When a Zn atom (with a share of the trapped electrons; neighbours O at 2.06, 2.16, 2.21, 2.22 and 2.41 Å; nearest metal Ga at 2.56 Å; 5.58 Å from the defect) at interstitial H (charge -1; as a hydroxyl; nearest metals Ga at 2.4 Å, Ga at 2.6 Å, Zn at 2.7 Å, Ga at 2.8 Å and In at 3.0 Å) in amorphous phase of In-Ga-Zn-O with 1:4:1 cation stoichiometry is calculated with r²SCAN (remark: not checked against measurements; a learned potential made the glass; it may ionize in a larger cell; metals trap two of the electrons, and in HSE06 such forms are almost never as stable as charge +1; without the cell's charged background, about 0.2 eV higher per unit of positive charge; with the core hole its sign may differ), the initial-state Zn 1s binding energy relative to the average for zinc in the defect-free film is 0.27 eV and the change in the atom's initial-state Zn 1s binding energy on introducing the defect is 0.08 eV.
We ran r²SCAN on an O atom (bonded to 3 Ga; 2.78 Å from the defect) at an O vacancy with one H 2.2 Å away (charge -1; as H on metal; the missing O was bonded to 3 Ga; the metals nearest to the vacant site are Ga at 1.5 Å, Ga at 1.6 Å, Ga at 2.2 Å, In at 3.2 Å and Ga at 3.4 Å) in amorphous In-Ga oxide (In:Ga = 1:5) (remark: such values missed their lab check; a learned potential made the glass; metals trap two of the electrons, and in HSE06 such forms are almost never as stable as charge +1) and found that its ¹⁷O quadrupole coupling constant (C_Q) is 5.93 MHz and its electric field gradient asymmetry parameter is 0.36.
We ran RPBE//rev-vdW-DF2 on the reaction MoCl₄(g) + 4 SiH₃N(CH₃)₂(g) → MoSi₂(s) + 4 CH₃NCH₂(g) + 2 SiCl₂(g) + 8 H₂(g) (remark: this method missed its lab check, putting depositions too far uphill) and found that its electronic contribution to the reaction energy is 3.88 eV, its free energy of reaction, ΔGr, at 200 °C and a partial pressure of 1 bar for each gas is -2.43 eV, its free energy of reaction, ΔGr, at 300 °C and a partial pressure of 1 bar for each gas is -3.53 eV and its free energy of reaction, ΔGr, at 400 °C and a partial pressure of 1 bar for each gas is -4.65 eV.
When an In atom (with a share of the trapped electrons; neighbours O at 2.13, 2.13, 2.28 and 2.31 Å; nearest metal In at 2.91 Å; 1.91 Å from the defect) at an O vacancy with one H 3.4 Å away (charge -1; as H on metal; the missing O was bonded to 2 In, 1 Ga and 1 Zn; the metals nearest to the vacant site are In at 1.9 Å, In at 1.9 Å, In at 2.5 Å, Zn at 2.5 Å and Ga at 3.3 Å) in amorphous phase of In-Ga-Zn-O with 3:1:1 cation stoichiometry is calculated with r²SCAN (remark: not checked against measurements; a learned potential made the glass; metals trap two of the electrons, and in HSE06 such forms are almost never as stable as charge +1; without the cell's charged background, about 0.2 eV higher per unit of positive charge; with the core hole its sign may differ), the initial-state In 1s binding energy relative to the average for indium in the defect-free film is 0.36 eV and the change in the atom's initial-state In 1s binding energy on introducing the defect is 0.66 eV.
When borosilicate glass with four B for every 15 Si, containing one interstitial Rh atom (q = -1, midgap Fermi level, mean over the most stable site in each supercell) is calculated with HSE06 on r2SCAN geometries (remark: not checked against measurements; the glass is a bond-switching model), the E_sol (ref. free Rh atom) is 0.68 eV.
When crystalline InAlP₂ (P-4m2) with 3.4×10²⁰ cm⁻³ of Ge impurities at 3.12% In-site occupancy (ordered alloy, neutral dopants in a periodic supercell, undoped r2SCAN lattice parameters, without SOC) is calculated with LAK on r2SCAN geometries (remark: not checked against measurements), the computed ε̄_s(maj) − EV of the in-gap Ge s level, majority spin is 1.83 eV, the computed onset of the majority-spin Ge s-derived gap state above the VBM is 1.58 eV, the computed E_top of the majority-spin Ge s gap level − E_VBM is 1.92 eV, the filling fraction of the majority-spin Ge s state in the bandgap is 98 % and the share on Ge of the majority-spin Ge s level in the gap is 28 %.
When the reaction Ge-O + HCl → Ge-Cl + H-O of one molecule with one Ge-O bond in GeO₂ in the amorphous state (representative scissile bond of 1.75 Å, attacked Ge center 4-fold coordinated by O, departing O 2-fold by Ge with a bond angle of 126°) is calculated with PBE0-D3(BJ) on r2SCAN+rVV10 geometries (remark: not checked against measurements; a learned potential made the glass), the relative energy ΔE of the reactant complex (free gas + empty glass = 0) is -0.33 eV.
When a Ga atom (with a share of the trapped electrons; neighbours O at 1.84, 1.92 and 1.99 Å; nearest metal Ga at 2.52 Å; 3.95 Å from the defect) at interstitial H (charge -1; as a hydroxyl; nearest metals Ga at 2.4 Å, Ga at 2.5 Å, Ga at 2.6 Å, Ga at 2.8 Å and Zn at 3.0 Å) in amorphous Ga-Zn oxide (Ga:Zn = 2:1) is calculated with r²SCAN (remark: such values missed their lab check; a learned potential made the glass; metals trap two of the electrons; includes a lasting rearrangement of the glass), the C_Q (e²qQ/h) of ⁷¹Ga is -29.6 MHz and the electric field gradient asymmetry parameter is 0.74.